monoclinic barium lanthanum iodide (BaLaI5) (C2/c) by r2SCAN meta-GGA => average nearest-neighbor distance around Ba (CN = 10) 3.789 Å